Calculated properties

[PBE] Cs2SnCdI6 [#83], -0.75% biaxial strain in the (100) plane (remark: doubtful): CBM effective mass = 0.35 m_0
[PBE+D3] KLaCd2O4 [#123] (remark: doubtful: it includes the strain energy of another functional's geometry): enthalpy of formation = -1.66 eV atom⁻¹
[PBE] LaRuSi [#129]: lowest optical phonon frequency at Γ (imaginary shown as negative) = 97.28 cm^-1
[PBE+D3(BJ)] wurtzite InN [P63mc], -0.75% biaxial strain in the (0001) plane: lowest optical phonon frequency at Γ (imaginary shown as negative) = 79.63 cm^-1
[rev-vdW-DF2] P-Cu2WS4: volume per atom = 21.8 A^3/atom
[BLYP] TiNiAl2 [I4/mmm], +4.5% uniaxial strain along [001], other dimensions held: magnetization M = 0.32 μB per atom
[PBEsol] PbZrO3 [#38], +3% biaxial strain in the (100) plane, other dimensions held: lowest optical phonon frequency at Γ (imaginary shown as negative) = -68.48 cm^-1
[MACE-MPA-0 (machine-learned potential)] Pd2InAl3 [Fmm2], -2% biaxial strain in the (100) plane: E(ε) − E(0) = 8.932 meV atom⁻¹, mean in-plane stress (negative in compression) = -4.244 GPa
[PBE] tetragonal Mn2Sb, -1.6% biaxial strain in the (001) plane: calculated band-gap energy = 0.00 eV
[PBE0] rock-salt PbSe: calculated band-gap energy = 1.37 eV [experiment: band gap 0.26 eV (rocksalt, direct)]
[PBE] Ba2ScTaO6 [P4/mmm]: volume per atom = 14.3 A^3/atom
[LDA] AgCu5Sn2 [Pm], -0.5% biaxial strain in the (001) plane: unit-cell parameter a = 4.804 Å, length of lattice vector b = 4.261 Å, c-axis length = 5.517 Å, mass density = 9.751 g/cm3, mean nearest-neighbor separation = 2.599 Å, distance from tin to the closest atom in its first coordination shell = 2.673 Å
[PBEsol] Ba2TiFeO6 [P4/mmm]: volume per atom = 12.1 A^3/atom
[SevenNet-l3i5+D3(BJ) (machine-learned potential)] In2GaAlO6 [Cm], +1% biaxial strain in the (001) plane: volume per atom = 12.0 A^3/atom
[HSE06+D3(BJ)] zeta-Nb2O5, -1.6% uniaxial strain along [010]: calculated band-gap energy = 4.01 eV [experiment: unstrained Nb2O5 (phase not stated): band gap 3.49 eV]
[PBE] ordered Mg0.5Zn0.5Se [#156]: CBM effective mass = 0.13 m_0